DFT results

HSE06 gives monoclinic Sc2V3O8 [C2/m] a maximum local magnetic moment of 1.51 μ_B, a net magnetization of 0.00 T and an energy of the lowest non-ferromagnetic order relative to the ferromagnetic state of -17 meV per magnetic atom.